{"formula": "Th2IrI2", "sg": "C2/m, No. 12", "xc": "r²SCAN+rVV10", "dip position in the reflection spectrum [nm]": 560, "reflectance at the dip [%]": 25}
{"formula": "Ca3GaN", "sg": "Pm-3m, No. 221", "xc": "DFT (r2SCAN)", "dip position in the reflection spectrum [nm]": 460, "reflectance at the dip [%]": 15}
{"formula": "CuAuSb", "sg": "F-43m, No. 216", "xc": "DFT (r2SCAN)", "dip position in the reflection spectrum [nm]": 660, "reflectance at the dip [%]": 52}
{"formula": "TaPd4Au4", "sg": "I4/mmm, No. 139", "xc": "DFT (r2SCAN)", "dip position in the reflection spectrum [nm]": 480, "reflectance at the dip [%]": 57}
{"formula": "LiPd2Al4", "sg": "R-3m, No. 166", "xc": "DFT (r2SCAN)", "dip position in the reflection spectrum [nm]": 500, "reflectance at the dip [%]": 21}
{"formula": "Zr6AlP2", "sg": "P-62m", "xc": "DFT (r2SCAN)", "dip position in the reflection spectrum [nm]": 460, "reflectance at the dip [%]": 43}
{"formula": "SrPdZnSb2", "sg": "P4/nmm, No. 129", "xc": "DFT (r2SCAN)", "dip position in the reflection spectrum [nm]": 570, "reflectance at the dip [%]": 38}
{"formula": "Rh2AuSn2", "sg": "P4/mbm, No. 127", "xc": "DFT (r2SCAN)", "dip position in the reflection spectrum [nm]": 670, "reflectance at the dip [%]": 43}